Relaxed structures from a DFT study of SiCl3 adsorbed on Si-terminated TaSi2(10-12) precovered with 7.9 Si per nm²

They can include metastable forms and reference structures, such as a clean host or a free molecule. Learned potentials proposed many of the starting structures, and made any amorphous part.

A slab (Cl3Si73Ta27), relaxed in rev-vdW-DF2 with the first 45 atoms held:
103
Lattice="14.3049 0 0 -4.6427 10.6756 0 0 0 25" pbc="T T F"
Si 10.787 1.638 6
Si 6.519 2.264 6.038
Si -0.298 5.197 6
Si 9.74 5.822 6.038
Si 2.923 8.755 6
Si -1.344 9.381 6.038
Si 13.721 0.529 6.488
Si 2.636 4.087 6.488
Si 5.857 7.646 6.488
Ta 8.317 0.564 6.88
Si 4.068 1.101 6.86
Ta 11.538 4.123 6.88
Si 7.289 4.66 6.86
Ta 0.454 7.681 6.88
Si 10.509 8.218 6.86
Ta 0.257 3.004 7.31
Ta 3.478 6.563 7.31
Ta 6.698 10.121 7.31
Ta 1.67 0.107 7.74
Ta 4.891 3.665 7.74
Ta 8.112 7.224 7.74
Si 9.069 3.049 7.759
Si -2.015 6.607 7.759
Si 1.205 10.166 7.759
Si 12.182 1.921 8.132
Si 1.098 5.48 8.132
Si 4.319 9.038 8.132
Si 6.761 2.045 8.581
Si 2.493 2.671 8.62
Si 9.981 5.604 8.581
Si 5.714 6.229 8.62
Si -1.103 9.162 8.581
Si 8.935 9.788 8.62
Si 9.695 0.936 9.069
Si -1.389 4.494 9.069
Si 1.831 8.053 9.069
Si 0.042 1.508 9.442
Si 3.263 5.067 9.442
Si 6.483 8.625 9.442
Ta 4.291 0.971 9.461
Ta 7.512 4.53 9.461
Ta 10.733 8.088 9.461
Ta 10.536 3.411 9.891
Ta -0.548 6.97 9.891
Ta 2.672 10.528 9.891
Ta 11.946 0.507 10.317
Si 5.058 3.456 10.319
Ta 0.863 4.061 10.322
Si 8.278 7.007 10.31
Ta 4.078 7.616 10.349
Si -2.799 10.569 10.297
Si 8.16 2.294 10.702
Si 11.385 5.858 10.702
Si 0.29 9.418 10.705
Si 9.217 9.615 11.149
Si 2.768 2.486 11.162
Si 12.77 3.05 11.182
Si 5.977 6.05 11.181
Si 1.663 6.61 11.205
Si 4.911 10.114 11.169
Si 8.895 4.865 11.637
Si 5.652 1.313 11.675
Si -2.203 8.424 11.651
Ta 0.346 1.435 12.022
Ta 3.52 4.969 12.025
Ta 6.853 8.576 12.097
Si 10.324 1.961 12.151
Si -0.759 5.512 12.155
Si 2.438 9.108 12.16
Ta 3.262 0.264 12.423
Ta 9.714 7.393 12.443
Ta 6.499 3.824 12.46
Si 12.077 0.433 12.931
Ta 7.878 0.913 12.857
Si 0.949 3.906 12.949
Ta 11.1 4.471 12.857
Ta -0.01 8.037 12.868
Si 3.919 7.404 13.026
Si -3.634 9.83 13.241
Si 4.229 2.699 13.277
Si 7.474 6.241 13.27
Si 5.212 10.175 13.618
Si -1.29 2.983 13.723
Si 8.847 3.28 13.704
Si -2.271 6.817 13.7
Si 0.934 10.386 13.736
Si 1.798 6.424 13.789
Si 1.817 1.792 14.273
Si 5.013 5.236 14.272
Si 8.458 9.041 14.333
Si 5.791 7.759 14.409
Si 13.769 0.832 14.696
Si 2.642 4.327 14.742
Si 9.785 5.787 14.728
Si -1.368 9.379 14.719
Si 6.879 2.293 14.845
Si 3.93 0.999 15.18
Si 7.23 4.638 15.213
Si 10.467 8.031 15.231
Si 5.325 8.441 16.588
Cl 3.28 8.515 16.835
Cl 6.103 10.304 17.027
Cl 6.094 7.118 17.962

A slab (Cl3Si73Ta27), relaxed in rev-vdW-DF2 with the first 45 atoms held:
103
Lattice="14.3049 0 0 -4.6427 10.6756 0 0 0 25" pbc="T T F"
Si 10.787 1.638 6
Si 6.519 2.264 6.038
Si -0.298 5.197 6
Si 9.74 5.822 6.038
Si 2.923 8.755 6
Si -1.344 9.381 6.038
Si 13.721 0.529 6.488
Si 2.636 4.087 6.488
Si 5.857 7.646 6.488
Ta 8.317 0.564 6.88
Si 4.068 1.101 6.86
Ta 11.538 4.123 6.88
Si 7.289 4.66 6.86
Ta 0.454 7.681 6.88
Si 10.509 8.218 6.86
Ta 0.257 3.004 7.31
Ta 3.478 6.563 7.31
Ta 6.698 10.121 7.31
Ta 1.67 0.107 7.74
Ta 4.891 3.665 7.74
Ta 8.112 7.224 7.74
Si 9.069 3.049 7.759
Si -2.015 6.607 7.759
Si 1.205 10.166 7.759
Si 12.182 1.921 8.132
Si 1.098 5.48 8.132
Si 4.319 9.038 8.132
Si 6.761 2.045 8.581
Si 2.493 2.671 8.62
Si 9.981 5.604 8.581
Si 5.714 6.229 8.62
Si -1.103 9.162 8.581
Si 8.935 9.788 8.62
Si 9.695 0.936 9.069
Si -1.389 4.494 9.069
Si 1.831 8.053 9.069
Si 0.042 1.508 9.442
Si 3.263 5.067 9.442
Si 6.483 8.625 9.442
Ta 4.291 0.971 9.461
Ta 7.512 4.53 9.461
Ta 10.733 8.088 9.461
Ta 10.536 3.411 9.891
Ta -0.548 6.97 9.891
Ta 2.672 10.528 9.891
Ta 11.945 0.505 10.319
Si 5.059 3.455 10.308
Ta 0.857 4.066 10.325
Si 8.279 7.008 10.306
Ta 4.085 7.619 10.331
Si -2.81 10.566 10.311
Si 8.165 2.299 10.688
Si 11.378 5.856 10.707
Si 0.295 9.418 10.714
Si 2.748 2.483 11.148
Si 12.766 3.046 11.186
Si 5.976 6.037 11.172
Si 1.683 6.602 11.189
Si 9.208 9.613 11.167
Si 4.909 10.152 11.189
Si 5.656 1.318 11.637
Si 8.88 4.863 11.652
Si -2.203 8.434 11.671
Ta 0.321 1.428 12.025
Ta 3.56 4.993 12.039
Ta 6.781 8.542 12.057
Si 10.327 1.956 12.15
Si -0.76 5.512 12.167
Si 2.467 9.076 12.163
Ta 3.262 0.275 12.445
Ta 9.714 7.386 12.424
Ta 6.482 3.806 12.471
Ta 7.877 0.922 12.829
Ta 11.093 4.463 12.866
Ta 0.015 8.025 12.871
Si 12.01 0.365 12.956
Si 0.937 3.911 12.969
Si 4.16 7.479 12.984
Si 4.141 2.731 13.234
Si 7.459 6.275 13.235
Si -3.647 9.844 13.285
Si 12.995 2.935 13.716
Si 8.815 3.239 13.707
Si 1.902 6.47 13.728
Si -2.28 6.816 13.718
Si 5.129 10.094 13.731
Si 0.956 10.402 13.692
Si 1.789 1.779 14.306
Si 5.012 5.37 14.333
Si 8.292 8.924 14.285
Si 6.405 2.136 14.587
Si 13.725 0.779 14.692
Si 2.665 4.342 14.731
Si 9.761 5.815 14.704
Si 5.838 7.964 14.727
Si -1.139 9.412 14.764
Si 7.255 4.737 15.106
Si 3.941 1.041 15.2
Si 10.381 8.08 15.2
Si 6.935 1.995 16.871
Cl 2.095 10.662 17.339
Cl 8.875 2.494 17.373
Cl 5.659 3.055 18.093

A slab (Cl3Si73Ta27), relaxed in rev-vdW-DF2 with the first 45 atoms held:
103
Lattice="14.3049 0 0 -4.6427 10.6756 0 0 0 25" pbc="T T F"
Si 10.787 1.638 6
Si 6.519 2.264 6.038
Si -0.298 5.197 6
Si 9.74 5.822 6.038
Si 2.923 8.755 6
Si -1.344 9.381 6.038
Si 13.721 0.529 6.488
Si 2.636 4.087 6.488
Si 5.857 7.646 6.488
Ta 8.317 0.564 6.88
Si 4.068 1.101 6.86
Ta 11.538 4.123 6.88
Si 7.289 4.66 6.86
Ta 0.454 7.681 6.88
Si 10.509 8.218 6.86
Ta 0.257 3.004 7.31
Ta 3.478 6.563 7.31
Ta 6.698 10.121 7.31
Ta 1.67 0.107 7.74
Ta 4.891 3.665 7.74
Ta 8.112 7.224 7.74
Si 9.069 3.049 7.759
Si -2.015 6.607 7.759
Si 1.205 10.166 7.759
Si 12.182 1.921 8.132
Si 1.098 5.48 8.132
Si 4.319 9.038 8.132
Si 6.761 2.045 8.581
Si 2.493 2.671 8.62
Si 9.981 5.604 8.581
Si 5.714 6.229 8.62
Si -1.103 9.162 8.581
Si 8.935 9.788 8.62
Si 9.695 0.936 9.069
Si -1.389 4.494 9.069
Si 1.831 8.053 9.069
Si 0.042 1.508 9.442
Si 3.263 5.067 9.442
Si 6.483 8.625 9.442
Ta 4.291 0.971 9.461
Ta 7.512 4.53 9.461
Ta 10.733 8.088 9.461
Ta 10.536 3.411 9.891
Ta -0.548 6.97 9.891
Ta 2.672 10.528 9.891
Ta 11.946 0.509 10.319
Si 5.056 3.453 10.308
Ta 0.853 4.066 10.334
Si 8.275 7.005 10.297
Ta 4.082 7.625 10.326
Si -2.799 10.57 10.304
Si 8.166 2.3 10.709
Si 11.374 5.851 10.746
Si 0.298 9.419 10.707
Si 5.972 6.043 11.136
Si 9.212 9.621 11.149
Si 2.77 2.493 11.163
Si 12.755 3.041 11.177
Si 1.681 6.607 11.195
Si 4.908 10.159 11.187
Si 5.659 1.323 11.66
Si 8.905 4.86 11.662
Si -2.199 8.439 11.664
Ta 0.35 1.432 11.991
Ta 3.558 4.993 12.036
Ta 6.802 8.569 12.035
Si 10.331 1.966 12.18
Si -0.75 5.516 12.2
Si 2.458 9.075 12.157
Ta 3.269 0.272 12.431
Ta 6.496 3.835 12.441
Ta 9.704 7.399 12.403
Ta 7.878 0.903 12.852
Ta 0.013 8.027 12.864
Si 12.033 0.382 12.951
Si 0.995 3.918 12.974
Si 4.134 7.475 12.978
Ta 11.077 4.471 13.052
Si 7.387 6.307 13.202
Si 4.228 2.731 13.266
Si -3.649 9.841 13.255
Si -1.192 2.962 13.64
Si 8.784 3.236 13.717
Si 1.906 6.485 13.735
Si -2.285 6.886 13.717
Si 5.147 10.06 13.719
Si 0.96 10.405 13.697
Si 1.802 1.742 14.259
Si 5.071 5.369 14.291
Si 8.344 8.993 14.26
Si 9.417 5.877 14.629
Si 13.742 0.834 14.69
Si 2.687 4.36 14.732
Si 5.873 7.89 14.676
Si 6.705 2.252 14.79
Si -1.083 9.434 14.796
Si 3.964 1.106 15.197
Si 7.212 4.56 15.223
Si 10.324 7.998 15.22
Si 11.386 3.921 15.69
Cl 10.953 1.916 16.249
Cl -0.973 4.311 16.457
Cl 10.265 4.816 17.277

A slab (Cl3Si73Ta27), relaxed in rev-vdW-DF2 with the first 45 atoms held:
103
Lattice="14.3049 0 0 -4.6427 10.6756 0 0 0 25" pbc="T T F"
Si 10.787 1.638 6
Si 6.519 2.264 6.038
Si -0.298 5.197 6
Si 9.74 5.822 6.038
Si 2.923 8.755 6
Si -1.344 9.381 6.038
Si 13.721 0.529 6.488
Si 2.636 4.087 6.488
Si 5.857 7.646 6.488
Ta 8.317 0.564 6.88
Si 4.068 1.101 6.86
Ta 11.538 4.123 6.88
Si 7.289 4.66 6.86
Ta 0.454 7.681 6.88
Si 10.509 8.218 6.86
Ta 0.257 3.004 7.31
Ta 3.478 6.563 7.31
Ta 6.698 10.121 7.31
Ta 1.67 0.107 7.74
Ta 4.891 3.665 7.74
Ta 8.112 7.224 7.74
Si 9.069 3.049 7.759
Si -2.015 6.607 7.759
Si 1.205 10.166 7.759
Si 12.182 1.921 8.132
Si 1.098 5.48 8.132
Si 4.319 9.038 8.132
Si 6.761 2.045 8.581
Si 2.493 2.671 8.62
Si 9.981 5.604 8.581
Si 5.714 6.229 8.62
Si -1.103 9.162 8.581
Si 8.935 9.788 8.62
Si 9.695 0.936 9.069
Si -1.389 4.494 9.069
Si 1.831 8.053 9.069
Si 0.042 1.508 9.442
Si 3.263 5.067 9.442
Si 6.483 8.625 9.442
Ta 4.291 0.971 9.461
Ta 7.512 4.53 9.461
Ta 10.733 8.088 9.461
Ta 10.536 3.411 9.891
Ta -0.548 6.97 9.891
Ta 2.672 10.528 9.891
Ta 11.945 0.505 10.319
Si 5.06 3.455 10.308
Ta 0.857 4.066 10.325
Si 8.279 7.008 10.306
Ta 4.086 7.619 10.331
Si -2.81 10.565 10.311
Si 8.165 2.299 10.688
Si 11.378 5.855 10.707
Si 0.295 9.418 10.714
Si 2.747 2.483 11.147
Si 12.766 3.046 11.186
Si 5.976 6.037 11.172
Si 1.683 6.602 11.189
Si 9.208 9.613 11.167
Si 4.909 10.152 11.189
Si 5.656 1.318 11.636
Si 8.88 4.862 11.652
Si -2.203 8.434 11.671
Ta 0.321 1.428 12.026
Ta 3.559 4.994 12.038
Ta 6.781 8.542 12.058
Si 10.327 1.956 12.15
Si -0.76 5.512 12.167
Si 2.467 9.075 12.162
Ta 3.262 0.276 12.445
Ta 9.714 7.386 12.424
Ta 6.482 3.805 12.471
Ta 7.877 0.922 12.829
Ta 11.093 4.463 12.866
Ta 0.015 8.025 12.871
Si 12.01 0.364 12.957
Si 0.937 3.912 12.967
Si 4.16 7.479 12.984
Si 4.14 2.732 13.232
Si 7.459 6.275 13.236
Si -3.647 9.845 13.286
Si 12.995 2.935 13.716
Si 8.815 3.239 13.706
Si 1.901 6.469 13.728
Si -2.28 6.815 13.717
Si 5.129 10.095 13.731
Si 0.956 10.401 13.691
Si 1.793 1.784 14.309
Si 5.012 5.37 14.333
Si 8.292 8.923 14.285
Si 6.4 2.134 14.586
Si 13.726 0.779 14.692
Si 2.667 4.342 14.73
Si 9.76 5.814 14.704
Si 5.837 7.965 14.728
Si -1.143 9.411 14.762
Si 7.255 4.736 15.106
Si 3.942 1.038 15.201
Si 10.381 8.079 15.2
Si 6.945 1.988 16.867
Cl 2.103 10.654 17.331
Cl 8.889 2.482 17.358
Cl 5.678 3.045 18.102

A slab (Cl3Si73Ta27), relaxed in rev-vdW-DF2 with the first 45 atoms held:
103
Lattice="14.3049 0 0 -4.6427 10.6756 0 0 0 25" pbc="T T F"
Si 10.787 1.638 6
Si 6.519 2.264 6.038
Si -0.298 5.197 6
Si 9.74 5.822 6.038
Si 2.923 8.755 6
Si -1.344 9.381 6.038
Si 13.721 0.529 6.488
Si 2.636 4.087 6.488
Si 5.857 7.646 6.488
Ta 8.317 0.564 6.88
Si 4.068 1.101 6.86
Ta 11.538 4.123 6.88
Si 7.289 4.66 6.86
Ta 0.454 7.681 6.88
Si 10.509 8.218 6.86
Ta 0.257 3.004 7.31
Ta 3.478 6.563 7.31
Ta 6.698 10.121 7.31
Ta 1.67 0.107 7.74
Ta 4.891 3.665 7.74
Ta 8.112 7.224 7.74
Si 9.069 3.049 7.759
Si -2.015 6.607 7.759
Si 1.205 10.166 7.759
Si 12.182 1.921 8.132
Si 1.098 5.48 8.132
Si 4.319 9.038 8.132
Si 6.761 2.045 8.581
Si 2.493 2.671 8.62
Si 9.981 5.604 8.581
Si 5.714 6.229 8.62
Si -1.103 9.162 8.581
Si 8.935 9.788 8.62
Si 9.695 0.936 9.069
Si -1.389 4.494 9.069
Si 1.831 8.053 9.069
Si 0.042 1.508 9.442
Si 3.263 5.067 9.442
Si 6.483 8.625 9.442
Ta 4.291 0.971 9.461
Ta 7.512 4.53 9.461
Ta 10.733 8.088 9.461
Ta 10.536 3.411 9.891
Ta -0.548 6.97 9.891
Ta 2.672 10.528 9.891
Ta 11.942 0.508 10.325
Si 5.058 3.449 10.306
Ta 0.865 4.061 10.331
Si 8.274 7.007 10.312
Ta 4.082 7.622 10.318
Si -2.804 10.572 10.308
Si 8.157 2.297 10.707
Si 11.379 5.86 10.714
Si 0.302 9.416 10.688
Si 9.189 9.6 11.148
Si 2.755 2.478 11.172
Si 12.767 3.043 11.189
Si 5.987 6.054 11.167
Si 1.688 6.594 11.189
Si 4.902 10.164 11.186
Si -2.207 8.435 11.637
Si 5.66 1.304 11.651
Si 8.88 4.875 11.672
Ta 0.34 1.435 12.039
Ta 6.761 8.545 12.025
Ta 3.56 4.983 12.057
Si 10.325 1.954 12.168
Si -0.754 5.517 12.162
Si 2.465 9.073 12.15
Ta 6.492 3.828 12.424
Ta 9.704 7.392 12.445
Ta 3.262 0.247 12.471
Ta 0.014 8.04 12.829
Ta 7.872 0.905 12.866
Ta 11.1 4.466 12.871
Si 12.022 0.352 12.969
Si 0.94 3.921 12.984
Si 4.147 7.481 12.955
Si 4.239 2.717 13.235
Si -3.723 9.848 13.234
Si 7.437 6.286 13.287
Si 12.986 2.911 13.728
Si 8.804 3.258 13.718
Si 1.909 6.537 13.73
Si -2.263 6.845 13.692
Si 5.132 10.053 13.716
Si 0.952 10.356 13.706
Si 1.791 1.812 14.333
Si 5.068 5.363 14.284
Si 8.23 8.892 14.306
Si -1.46 9.253 14.587
Si 13.75 0.783 14.731
Si 6.54 2.257 14.703
Si 2.616 4.407 14.729
Si 5.861 7.897 14.693
Si 9.955 5.855 14.766
Si 4.034 1.179 15.105
Si 7.159 4.522 15.199
Si 10.384 8.16 15.201
Si -0.925 9.118 16.872
Cl -1.137 7.113 17.347
Cl 1.019 9.605 17.367
Cl -2.191 10.189 18.095

A slab (Si72Ta27), relaxed in rev-vdW-DF2 with the first 45 atoms held:
99
Lattice="14.3049 0 0 -4.6427 10.6756 0 0 0 25" pbc="T T F"
Si 10.787 1.638 6
Si 6.519 2.264 6.038
Si -0.298 5.197 6
Si 9.74 5.822 6.038
Si 2.923 8.755 6
Si -1.344 9.381 6.038
Si 13.721 0.529 6.488
Si 2.636 4.087 6.488
Si 5.857 7.646 6.488
Ta 8.317 0.564 6.88
Si 4.068 1.101 6.86
Ta 11.538 4.123 6.88
Si 7.289 4.66 6.86
Ta 0.454 7.681 6.88
Si 10.509 8.218 6.86
Ta 0.257 3.004 7.31
Ta 3.478 6.563 7.31
Ta 6.698 10.121 7.31
Ta 1.67 0.107 7.74
Ta 4.891 3.665 7.74
Ta 8.112 7.224 7.74
Si 9.069 3.049 7.759
Si -2.015 6.607 7.759
Si 1.205 10.166 7.759
Si 12.182 1.921 8.132
Si 1.098 5.48 8.132
Si 4.319 9.038 8.132
Si 6.761 2.045 8.581
Si 2.493 2.671 8.62
Si 9.981 5.604 8.581
Si 5.714 6.229 8.62
Si -1.103 9.162 8.581
Si 8.935 9.788 8.62
Si 9.695 0.936 9.069
Si -1.389 4.494 9.069
Si 1.831 8.053 9.069
Si 0.042 1.508 9.442
Si 3.263 5.067 9.442
Si 6.483 8.625 9.442
Ta 4.291 0.971 9.461
Ta 7.512 4.53 9.461
Ta 10.733 8.088 9.461
Ta 10.536 3.411 9.891
Ta -0.548 6.97 9.891
Ta 2.672 10.528 9.891
Ta 11.946 0.504 10.326
Si 5.057 3.452 10.304
Ta 0.861 4.063 10.324
Si 8.278 7.009 10.304
Ta 4.082 7.621 10.325
Si -2.806 10.568 10.309
Si 8.162 2.298 10.704
Si 11.38 5.857 10.705
Si 0.295 9.416 10.706
Si 2.761 2.489 11.159
Si 12.767 3.042 11.192
Si 5.984 6.05 11.161
Si 1.684 6.597 11.188
Si 9.208 9.611 11.167
Si 4.904 10.159 11.191
Si 5.661 1.315 11.652
Si 8.881 4.87 11.658
Si -2.205 8.433 11.667
Ta 0.339 1.431 12.041
Ta 3.566 4.991 12.042
Ta 6.783 8.547 12.041
Si 10.324 1.958 12.161
Si -0.763 5.515 12.16
Si 2.461 9.072 12.154
Ta 3.269 0.272 12.437
Ta 6.489 3.825 12.432
Ta 9.706 7.386 12.428
Ta 7.873 0.913 12.861
Ta 11.093 4.472 12.866
Ta 0.013 8.024 12.862
Si 12.016 0.362 12.97
Si 0.928 3.919 12.968
Si 4.152 7.481 12.968
Si 4.217 2.718 13.252
Si 7.441 6.271 13.266
Si -3.641 9.835 13.279
Si 12.995 2.942 13.724
Si 8.805 3.264 13.707
Si 1.91 6.489 13.719
Si -2.278 6.83 13.709
Si 5.136 10.066 13.722
Si 0.96 10.391 13.69
Si 1.841 1.802 14.288
Si 5.075 5.367 14.283
Si 8.277 8.916 14.273
Si 13.731 0.794 14.702
Si 6.575 2.254 14.733
Si 2.651 4.344 14.694
Si 9.821 5.835 14.732
Si 5.863 7.91 14.699
Si -1.127 9.414 14.774
Si 3.99 1.053 15.196
Si 7.183 4.544 15.197
Si 10.389 8.134 15.192
